Calculated properties

## Sr4CoO6 [No. 167], (01-12) slab, terminated by a half-occupied layer of Sr over O, from the bulk band edges
r2SCAN+U results
conduction band minimum below the vacuum level: 1.1 eV

## cubic Zn2Ti3O8, native titanium interstitial (Ti_{i})
hybrid DFT (HSE06) results
(4+/3+) thermodynamic transition level above the valence band edge: 2.95 eV
(4+/3+) thermodynamic transition level below the conduction band edge: 1.47 eV
(3+/2+) thermodynamic transition level above the valence band edge: 3.70 eV
(3+/2+) thermodynamic transition level below the conduction band edge: 0.71 eV
(2+/+) thermodynamic transition level above the valence band edge: 3.92 eV
(2+/+) thermodynamic transition level below the conduction band edge: 0.50 eV

## NdSF [No. 129], zirconium incorporated on the neodymium sublattice (ZrNd), optimal growth conditions for forming the defect
r2SCAN with HSE06 band edges results
remark: further charges may be stable
formation energy for EF in the middle of the band gap: 0.19 eV

## monoclinic Ba2TiO4, chromium incorporated on the titanium sublattice (CrTi)
r2SCAN with HSE06 band edges results
remark: Its formation energy is below zero at every Fermi level, so either the crystal takes up this defect in bulk, or a competing phase that would limit it isn't listed
no-phonon line energy for electron trapping by the defect in charge state +1: 2.98 eV
relaxation energy for electron capture in charge state +1: 1.00 eV
avg. phonon energy (e⁻ capture at q = +1): 87 meV
Huang–Rhys factor (lower bound) for electron capture in the +1 charge state: 11.5
classical NMP barrier (e⁻ capture, initial charge state +1): 0.98 eV
peak photon energy emitted if electron capture by the +1 charge state is radiative: 1.98 eV